r²SCAN+rVV10 run on barium calcium bromide (Ba2CaBr6) (space group P-62m) finished: energy of formation = -2.45 eV per atom
r²SCAN+rVV10 run on rubidium indium sulfide (RbInS2) (space group I-42d) finished: net moment = 0.00 μB per atom